DFT results

Calculations on the oxidative addition reaction W(CO)5 + SiH2Cl2 → WH(SiHCl2)(CO)5 in the gas phase with ωB97X-D3(BJ) (remark: the bond is only partly broken in the product) yield a Hirshfeld charge on W in the product of -0.01 e.